## w-GaN:Sb with Sb at 25% of cation sites, stress-free, Ga₃₆Sb₁₂N₄₈ SQS supercell, one configuration, monodomain
r²SCAN results
remark: not checked against measurements; functionals disagree widely
piezoelectric stress coefficient e33: -0.31 C m⁻²

## w-GaN:La with La at 33.3% of cation sites, (0001) film, +1% biaxial strain, one Ga₃₂La₁₆N₄₈ SQS, single-domain
GGA-PBEsol results
remark: not checked against measurements
piezoelectric stress coefficient e33: 1.33 C m⁻²
piezoelectric stress coefficient e31: -0.96 C m⁻²
piezoelectric stress coefficient e15: -0.62 C m⁻²
e31,f: -1.62 C m⁻²

## w-GaN:Sc with Sc at 41.7% of cation sites, (0001) film, -2% biaxial strain, one Ga₂₈Sc₂₀N₄₈ SQS, single-domain
r²SCAN+rVV10 results
remark: not checked against measurements
piezoelectric stress coefficient e33: 1.23 C m⁻²
piezoelectric stress coefficient e31: -0.63 C m⁻²
piezoelectric stress coefficient e15: -0.37 C m⁻²
e31,f: -1.28 C m⁻²

## wurtzite-type AlN doped with magnesium on 2.08% of the cation sites and oxygen on 2.08% of the anion sites, stress-free, Al₄₇MgN₄₇O SQS supercell, one configuration, monodomain
r²SCAN+rVV10 results
remark: not checked against measurements
piezoelectric stress coefficient e33: 1.53 C m⁻²
piezoelectric stress coefficient e31: -0.61 C m⁻²
piezoelectric stress coefficient e15: -0.32 C m⁻²
e31,f: -1.05 C m⁻²

## wz-AlN:Sr,Zr with 8.33% Sr and 8.33% Zr as percentages of all cation sites, stress-free, Al₄₀Sr₄Zr₄N₄₈ SQS supercell, one configuration, monodomain
r²SCAN+rVV10 results
remark: not checked against measurements
piezoelectric stress coefficient e33: 1.48 C m⁻²
piezoelectric stress coefficient e31: -0.58 C m⁻²
piezoelectric stress coefficient e15: -0.40 C m⁻²
e31,f: -1.15 C m⁻²

## Pca2₁ HfO₂ with 3.12% Co on cation sites, compensated by vacancies on 1.56% of O sites, mechanically free, single Hf₃₁CoO₆₃ SQS, monodomain, long axis as 1, polarization as 3, sign of P taken from the fluorite reference
r²SCAN results
remark: not checked against measurements
piezoelectric stress coefficient e33: -1.18 C m⁻²
piezoelectric stress coefficient e31: -1.74 C m⁻²
piezoelectric stress coefficient e32: -1.46 C m⁻²
piezoelectric stress coefficient e15: -0.29 C m⁻²
piezoelectric stress coefficient e24: 0.58 C m⁻²

## wurtzite Al0.67Sc0.33N with Y on 8.33% of the cation sites, (0001) film at +2% biaxial strain, one quasi-random Al28Sc16Y4N48 cell, single domain
r²SCAN+rVV10 results
remark: not checked against measurements
piezoelectric stress coefficient e33: 3.32 C m⁻²
piezoelectric stress coefficient e31: -0.75 C m⁻²
piezoelectric stress coefficient e15: -0.14 C m⁻²
e31,f: -3.53 C m⁻²

## wz-GaN:Mg,Zr with 8.33% Mg and 8.33% Zr as percentages of all cation sites, (0001) film, +2% biaxial strain, one Ga₄₀Mg₄Zr₄N₄₈ SQS, single-domain
DFT-LDA results
remark: not checked against measurements
piezoelectric stress coefficient e33: 1.65 C m⁻²
piezoelectric stress coefficient e31: -0.36 C m⁻²
piezoelectric stress coefficient e15: -0.22 C m⁻²
e31,f: -0.94 C m⁻²

## wz-GaN:Mg,Ti with 25% Mg and 25% Ti as percentages of all cation sites, stress-free, Ga₂₄Mg₁₂Ti₁₂N₄₈ SQS supercell, one configuration, monodomain
r²SCAN results
remark: not checked against measurements
piezoelectric stress coefficient e33: 1.28 C m⁻²
piezoelectric stress coefficient e31: -0.40 C m⁻²
piezoelectric stress coefficient e15: -0.19 C m⁻²
e31,f: -0.98 C m⁻²

## w-Al₀.₆₇Sc₀.₃₃N:Y with Y at 16.7% of cation sites, (0001) film, +1% biaxial strain, one Al₂₄Sc₁₆Y₈N₄₈ SQS, single-domain
GGA-PBEsol results
remark: not checked against measurements
piezoelectric stress coefficient e33: 3.57 C m⁻²
piezoelectric stress coefficient e31: -0.85 C m⁻²
piezoelectric stress coefficient e15: -0.17 C m⁻²
e31,f: -4.16 C m⁻²

## wz-AlN:Ca,Si with 8.33% Ca and 8.33% Si as percentages of all cation sites, (0001) film, -1% biaxial strain, one Al₄₀Ca₄Si₄N₄₈ SQS, single-domain
GGA-PBEsol results
remark: not checked against measurements
piezoelectric stress coefficient e33: 1.39 C m⁻²
piezoelectric stress coefficient e31: -0.61 C m⁻²
piezoelectric stress coefficient e15: -0.47 C m⁻²
e31,f: -1.07 C m⁻²

## Ba,Mo-codoped polar orthorhombic HfO₂ (Pca2₁) with 6.25% Ba and 6.25% Mo on the cation sites, mechanically free, single Hf₂₈Ba₂Mo₂O₆₄ SQS, monodomain, long axis as 1, polarization as 3, sign of P taken from the fluorite reference
r²SCAN+rVV10 results
remark: not checked against measurements
piezoelectric stress coefficient e33: -2.33 C m⁻²
piezoelectric stress coefficient e31: -3.57 C m⁻²
piezoelectric stress coefficient e32: -1.99 C m⁻²
piezoelectric stress coefficient e15: -0.34 C m⁻²
piezoelectric stress coefficient e24: 0.67 C m⁻²